Task: estimate the r2SCAN meta-GGA result for AlSiCN (P3m1).
Answer: misfit strain for the best symmetry-preserving match to Si(111) 7.0 %, area of the smallest cell lattice-matched to silicon (111) to within 2% 154 Å², misfit strain for the best simple symmetry-preserving match to Si(111) 23.5 % and strain ε at the optimal simple lattice match with Si(111) 23.5 %

Task: estimate the r2SCAN meta-GGA result for zinc-blende GeSi (F-43m).
Answer: misfit strain for the best symmetry-preserving match to Si(111) 1.9 %, area of the smallest cell lattice-matched to silicon (111) to within 2% 13 Å², misfit strain for the best simple symmetry-preserving match to Si(111) 1.9 % and strain ε at the optimal simple lattice match with Si(111) 1.9 %

Task: estimate the r2SCAN meta-GGA result for pyrochlore La2Hf2O7 (Fd-3m).
Answer: misfit strain for the best symmetry-preserving match to Si(111) 1.1 %, area of the smallest cell lattice-matched to silicon (111) to within 2% 51 Å², misfit strain for the best simple symmetry-preserving match to Si(111) 1.1 % and strain ε at the optimal simple lattice match with Si(111) 1.1 %

Task: estimate the r2SCAN meta-GGA result for Co2FeSi (Fm-3m).
Answer: misfit strain for the best symmetry-preserving match to Si(111) 2.8 %, area of the smallest cell lattice-matched to silicon (111) to within 2% 167 Å², misfit strain for the best simple symmetry-preserving match to Si(111) 2.8 % and strain ε at the optimal simple lattice match with Si(111) 2.8 %